compound, space group, case, functional, remark, result, experimental value
KGd3S4F2, P-3m1, -, r²SCAN+rVV10, -, calculated density 5.01 g/cc; E_compound − E_competing phases 52 meV per atom; E_coh 5.61 eV atom⁻¹, -
CaMn2O4, Fdd2, -, r²SCAN+U, -, heat of formation -2.4 eV atom⁻¹, -
yttrium ruthenate pyrochlore, -, -, DFT-r2SCAN, the magnetic order is undecided, net magnetic moment μ 0.0 Bohr magnetons per atom, -
Nb2CoOsSn2, #122, "(103)-oriented surface, without spin polarization", DFT-PBEsol, -, workfunction 4.3 eV, -
BaPbTeSe, #99, -, r²SCAN+rVV10, -, atomic volume 37 Å³/atom, -
Cu(NO3)2, I41/a, -, r²SCAN+U, -, G 2 GPa; E 4 GPa, -
Cd2AlPaO6, #14, -, DFT-r2SCAN, -, G 70 GPa; E 186 GPa, -
RbCuTe, P63/mmc, interstitial H, "r²SCAN, against HSE06's band edges", -, acceptor CTL w.r.t. VBM 0.54 eV; depth of the defect's deepest level from the nearer band edge 0.54 eV, -
barium iodide (BaI2), #164, -, optB86b-vdW, -, calculated density 4.29 g/cc, "BaI2 (C23, Pnma): density = 5.15 g/cm³"
Ti2AlN, #194, -, DFT-r2SCAN, -, calculated density 4.35 g/cc; E_compound − E_competing phases -41 meV per atom; E_coh 5.73 eV atom⁻¹; total density of states (TDOS) at EF 0.46 per eV per atom, density = 4.31 g/cm³ (ceramic)
Li10BaLa4Al4SiO20, Cm, -, DFT-HSE06, -, calculated bandgap 6.5 eV, -
Bi8Ge6O23, #1, -, r²SCAN+rVV10, -, heat of formation -1.6 eV atom⁻¹, -
Hf3Os2Sb2, I4/mmm, -, DFT-r2SCAN, -, net magnetic moment μ 0.0 Bohr magnetons per atom, -
HfPd2Zn, #225, -, DFT-r2SCAN, -, calculated density 11.84 g/cc; E_compound − E_competing phases 21 meV per atom; E_coh 4.69 eV atom⁻¹; total density of states (TDOS) at EF 0.49 per eV per atom, -
Cs8TlPb8Br23, #8, (10-1)-oriented surface, r²SCAN+rVV10, -, surface energy γ 0.2 J m⁻², -
CsHf2TaS6, #193, -, DFT-r2SCAN, -, highest magnetic moment on any atom 0.42 μB; magnetization 0.00 T; magnitude of the spin polarization at the Fermi level 0.00 %; FM stabilisation energy against the most favourable competing order -9 meV per magnetic atom, -
olivine-type NaLuSiO4, -, -, DFT-HSE06, -, net magnetic moment μ 0.0 Bohr magnetons per atom, -
Sr2PdAu, #38, -, DFT-r2SCAN, -, heat of formation -0.7 eV atom⁻¹, -
Cs3C14, #12, -, DFT-r2SCAN, -, atomic volume 13 Å³/atom, -
Hf3InPbB4, #156, -, DFT-r2SCAN, -, B0 129 GPa, -
Ba6Sr20MgO26, #8, -, DFT-r2SCAN, -, heat of formation -2.8 eV atom⁻¹, -
MgBeSi2N4, #7, -, DFT-r2SCAN, -, heat of formation -1.3 eV atom⁻¹, -
Co3NiIr2, #189, (0001)-oriented surface, DFT-r2SCAN, -, r²SCAN adsorption energy of H2O -0.47 eV; r²SCAN adsorption energy of NH3 -0.85 eV; r²SCAN relative adsorption energy ΔΔE_ads(H2O − NH3) 0.38 eV, -
CsLi2Zn10Al3, #189, -, r²SCAN+rVV10, -, surface energy weighted by Wulff facet area fractions 0.60 J m⁻²; proportion of the equilibrium particle surface occupied by the dominant facet type 45 %; flatness of the Wulff construction 1.81; crystal elongation from the Wulff construction 1; particle sphericity from the Wulff construction 0.85; formation energy ΔEf for a 5 nm crystallite 0.048 eV atom⁻¹, -
CaBe2Ge2-type LaNi2As2, -, -, DFT-r2SCAN, -, atomic volume 17 Å³/atom, -
Al5Si4C4N5, #156, -, DFT-HSE06, -, calculated bandgap 1.0 eV, -
InPaO4, #15, -, DFT-r2SCAN, -, G 68 GPa; E 182 GPa, -
NaGd2Os5Si5, #129, -, DFT-r2SCAN, -, surface energy weighted by Wulff facet area fractions 0.61 J m⁻²; proportion of the equilibrium particle surface occupied by the dominant facet type 82 %; flatness of the Wulff construction 8.36; crystal elongation from the Wulff construction 1; particle sphericity from the Wulff construction 0.48, -
VBO4, #14, -, DFT-r2SCAN, -, heat of formation -2.5 eV atom⁻¹, -
potassium peroxide (K2O2), #189, -, DFT-r2SCAN, -, net magnetic moment μ 0.0 Bohr magnetons per atom, -
Pb3Se2S, #62, -, r²SCAN+rVV10, -, calculated density 8.02 g/cc; E_compound − E_competing phases 4 meV per atom; E_coh 3.63 eV atom⁻¹, -
Ni7Zn6Ge2, #166, "(0001)-oriented surface, slab: large", DFT-r2SCAN, -, energy of hydrogen adsorption with the regularized-restored SCAN (r²SCAN) functional -0.09 eV; r²SCAN adsorption energy of CO -1.03 eV; difference in adsorption energy (H minus CO) at the r2SCAN level 0.95 eV, -